{"compound": "Si", "space_group": "Fd-3m", "system": "ordered alloy with Pb on 1 of 16 Si sites, neutral Si15Pb cell of symmetry F-43m, in shear on (111) along [11-2], other stresses relaxed", "method": "r2SCAN meta-GGA", "length of the most stretched Si–Pb bond at 0% shear strain [Å]": 2.542, "length of the most stretched Si–Pb bond at 1.4% shear strain [Å]": 2.543, "length of the most stretched Si–Pb bond at 3.5% shear strain [Å]": 2.543, "length of the most stretched Si–Pb bond at 7% shear strain [Å]": 2.548, "length of the most stretched Si–Pb bond at 10.5% shear strain [Å]": 2.556, "length of the most stretched Si–Pb bond at 14% shear strain [Å]": 2.565}